Calculated properties

compound	system	functional	remark	result
amorphous InGaZnO4 with a low mass density of 5.53 g cm⁻³	O atom (bonded to 2 In and 1 Zn; to 2 In, 1 Ga and 1 Zn without the defect; 1.74 Å from the defect) at interstitial H (charge -1; as a hydroxyl; nearest metals In at 2.5 Å, Ga at 2.6 Å, In at 2.8 Å, In at 2.8 Å and Zn at 2.9 Å)	r²SCAN	such values missed their lab check; a learned potential made the glass; it may ionize in a larger cell; metals trap two of the electrons, and in HSE06 such forms are almost never as stable as charge +1	¹⁷O quadrupolar coupling constant C_Q 3.33 MHz; quadrupolar asymmetry parameter ηQ 0.85
amorphous InGaZnO_x (In/Ga/Zn molar ratio 1/4/1)	O atom (bonded to 1 In and 2 Ga at 1.85 to 2.08 Å) (the lower in coupling of 2 such), no defects, quench #2	LAK on r2SCAN geometries	such values missed their lab check; a learned potential made the glass	¹⁷O quadrupolar coupling constant C_Q 5.49 MHz
amorphous In-Ga oxide (In:Ga = 1:1)	O atom (bonded to 3 In and 1 Ga; 3.60 Å from the defect) at an O vacancy (charge 0; the missing O was bonded to 3 In; nearest metals In at 1.7 Å, In at 1.9 Å, In at 2.6 Å, Ga at 3.4 Å and Ga at 3.5 Å)	LAK on r2SCAN geometries	such values missed their lab check; a learned potential made the glass	¹⁷O quadrupolar coupling constant C_Q 1.76 MHz
amorphous gallium-zinc oxide (5:1 Ga:Zn)	O atom (bonded to 3 Ga; 3.90 Å from the defect) at interstitial H (charge +1; as a hydroxyl; nearest metals Ga at 2.5 Å, Zn at 2.6 Å, Ga at 2.8 Å, Ga at 3.4 Å and Zn at 3.5 Å)	HSE06 on r2SCAN geometries	such values missed their lab check; a learned potential made the glass; includes a lasting rearrangement of the glass	¹⁷O quadrupolar coupling constant C_Q 6.05 MHz